DFT results

amorphous InGaZnO4 with 6.9 OH per nm², N atom (in C11H24N3Zr; bonded to 2 C and Zr) of reacted ZrCp(NMe2)3 (turned into C11H24N3Zr (with H from the slab, on Ga and O)), coverage 0.86 per nm² by PBEsol ΔSCF on r2SCAN+rVV10 geometries (remark: not checked against measurements; one small patch, and a learned potential made the glass; the surface is metastable, as it has a lower form; other products may be lower) -> core-level N 1s binding-energy shift (relative to N bonded to 2 C and Zr in gaseous ZrCp(NMe2)3) 0.46 eV
β-Si3N4 (P63/m), Si on the N site, charge +1, on the N site with 3 Si at 1.73 Å, atom: N with 4 Si at 1.87 to 1.94 Å, 1.9 Å from the defect by HSE06 ΔSCF on r2SCAN geometries (remark: such values missed their lab check) -> core-level N 1s binding-energy shift (relative to the same site in the perfect crystal) 2.20 eV, core-level N 1s binding-energy shift (relative to the mean over N's sites in the perfect crystal) 1.90 eV
Ru(0001), with a full layer of H in fcc hollows, N atom (bonded to H, C and N) of intact adsorbed 1,2,4-triazole, coverage 0.99 per nm² by RPBE ΔSCF on r2SCAN+rVV10 geometries (remark: not checked against measurements) -> core-level N 1s binding-energy shift (relative to N bonded to H, C and N in gaseous triazole, after adding the adsorbate-free surface's work function) -1.47 eV
α-cristobalite SiO2(101) with 4.9 Q³ silanols/nm², N atom (in BClH2N; bonded to 2 H and B; accepting an H bond from O, donating an H bond to O) of the adsorbed product of the step O-BCl2* + NH3 → O-BCl(NH2)* + HCl (earlier: BCl3 binds at O-H and loses Cl as HCl), coverage 0.61 per nm² by r2SCAN ΔSCF on r2SCAN+rVV10 geometries (remark: not checked against measurements; the product may have lower forms) -> core-level N 1s binding-energy shift (relative to N bonded to 3 H in gaseous NH3) -0.43 eV, initial-state part of the N 1s shift (relative to N bonded to 3 H in gaseous NH3) 1.29 eV, final-state (screening) part of the N 1s shift (relative to N bonded to 3 H in gaseous NH3) -1.72 eV
hydroxylated m-HfO2(-111) with terminal and bridging OH coverages of 2.3 and 2.3 nm⁻², N atom (in C6H15HfN2; bonded to 2 C and Hf, and to Hf of the surface; N-C 1.47 to 1.49 Å, N-Hf 2.16 Å, N-surface Hf 2.49 Å) of the adsorbed product of the step O-Hf(NEtMe)3* → O-Hf(NEtMe)(NMeCHMe)* + HNEtMe (earlier: Hf(NEtMe)4 binds at O-H and loses NEtMe as HNEtMe), coverage 0.76 per nm² by PBEsol ΔSCF on r2SCAN+rVV10 geometries (remark: not checked against measurements; the product may have lower forms) -> core-level N 1s binding-energy shift (relative to N bonded to 2 C and Hf in gaseous Hf(NEtMe)4) 0.45 eV
bare GaN (10-10) substrate, N atom (in C2H6N; bonded to 2 C, and to Ga of the surface) of the adsorbed product of the step SiMe3(NMe2) → SiMe3* + NMe2*, coverage 1.01 per nm² by r2SCAN ΔSCF on r2SCAN+rVV10 geometries (remark: not checked against measurements; the product may have lower forms) -> core-level N 1s binding-energy shift (relative to N bonded to 2 C and Si in gaseous SiMe3(NMe2)) -1.47 eV, initial-state part of the N 1s shift (relative to N bonded to 2 C and Si in gaseous SiMe3(NMe2)) 0.18 eV, final-state (screening) part of the N 1s shift (relative to N bonded to 2 C and Si in gaseous SiMe3(NMe2)) -1.65 eV
clean (111) surface of rhodium, N atom (in C6H14NSi; bonded to 2 C and Si) of reacted SiH3(NiPr2) (split into C6H14NSi (on Rh) and 3 × H (on Rh)), coverage 1.01 per nm² by PBEsol ΔSCF on r2SCAN+rVV10 geometries (remark: not checked against measurements; other products may be lower) -> core-level N 1s binding-energy shift (relative to N bonded to 2 C and Si in gaseous SiH3(NiPr2), after adding the adsorbate-free surface's work function) -0.54 eV
clean (111) surface of aluminum, N atom (bonded to 2 C and Hf, and to Al of the surface; one of 2 alike) of intact adsorbed Hf(NMe2)4, coverage 0.91 per nm² by PBEsol ΔSCF on r2SCAN+rVV10 geometries (remark: not checked against measurements) -> core-level N 1s binding-energy shift (relative to N bonded to 2 C and Hf in gaseous Hf(NMe2)4, after adding the adsorbate-free surface's work function) -0.14 eV
SiO2/Si3N4 stack, N atom (bonded to 1 H at 1.01 Å and 2 Si at 1.70 to 1.74 Å; 5.1 Å from the defect's centre; 2.9 Å into the amorphous Si3N4 from the interface) at an N vacancy (charge -3; 5.8 Å into the amorphous Si3N4 from the interface) in a stack by HSE06 ΔSCF (remark: atoms' shifts narrowly missed their lab check; one small model of the interface; atoms move off their sites) -> core-level N 1s binding-energy shift (relative to the mean line inside the amorphous Si3N4 without the defect) -0.27 eV
Mo(110), with half a layer of O in threefold hollows (2×1), N atom (in C6H18HfN3; bonded to 2 C and Hf, and to Mo of the surface) of reacted Hf(NMe2)4 (split into C6H18HfN3 (on Mo and O) and C2H6N (on Mo)), coverage 0.89 per nm² by r2SCAN ΔSCF on r2SCAN+rVV10 geometries (remark: not checked against measurements; other products may be lower) -> core-level N 1s binding-energy shift (relative to N bonded to 2 C and Hf in gaseous Hf(NMe2)4, after adding the adsorbate-free surface's work function) 0.36 eV, initial-state part of the N 1s shift (relative to N bonded to 2 C and Hf in gaseous Hf(NMe2)4, after adding the adsorbate-free surface's work function) 2.54 eV, final-state (screening) part of the N 1s shift (relative to N bonded to 2 C and Hf in gaseous Hf(NMe2)4, after adding the adsorbate-free surface's work function) -2.18 eV
c-Si, N interstitial, charge -1, atom: N with 2 Si at 1.64 Å, part of the defect by PBEsol ΔSCF on r2SCAN geometries (remark: such values missed their lab check; one k-point can split like atoms by about 0.3 eV) -> core-level N 1s binding-energy shift (relative to N on Si's site at charge -1) -2.22 eV
bare TiN(100), N atom (bonded to 3 F, and to Ti of the surface) of intact adsorbed NF3, coverage 0.86 per nm² by PBEsol ΔSCF on r2SCAN+rVV10 geometries (remark: not checked against measurements; at best metastable, as a reacted form is lower) -> core-level N 1s binding-energy shift (relative to N bonded to 3 F in gaseous NF3, after adding the adsorbate-free surface's work function) -6.31 eV
hydroxyl-terminated α-Al2O3(0001) at a bridging OH coverage of 15.3 nm⁻², N atom (in C8H24N4Ta; bonded to 2 C and Ta; accepting an H bond from O; one of 4 alike) of the adsorbed product of the step O-H* + Ta(NMe2)5 → O-Ta(NMe2)4* + HNMe2, coverage 0.73 per nm² by HSE06 ΔSCF on r2SCAN+rVV10 geometries (remark: not checked against measurements; the product may have lower forms) -> core-level N 1s binding-energy shift (relative to N bonded to 2 C and Ta in gaseous Ta(NMe2)5, the mean over its unlike such atoms) -1.12 eV
bare NiAl (110) substrate, N atom (bonded to 2 C and Sn) of intact adsorbed Sn(NMe2)4, coverage 1.08 per nm² by r2SCAN ΔSCF on r2SCAN+rVV10 geometries (remark: not checked against measurements; partly dissociated, with a bond stretched by over 18%; the hole is probably overscreened in this small cell; a charge-transfer final state, so the main line may lie higher) -> core-level N 1s binding-energy shift (relative to N bonded to 2 C and Sn in gaseous Sn(NMe2)4, after adding the adsorbate-free surface's work function) -0.45 eV, final-state (screening) part of the N 1s shift (relative to N bonded to 2 C and Sn in gaseous Sn(NMe2)4, after adding the adsorbate-free surface's work function) -1.57 eV
bare GaAs (110) substrate, N atom (bonded to 2 C and Si, and to Ga of the surface) of intact adsorbed SiMe3(NMe2), coverage 0.74 per nm² by HSE06 ΔSCF on r2SCAN+rVV10 geometries (remark: not checked against measurements) -> core-level N 1s binding-energy shift (relative to N bonded to 2 C and Si in gaseous SiMe3(NMe2)) 0.71 eV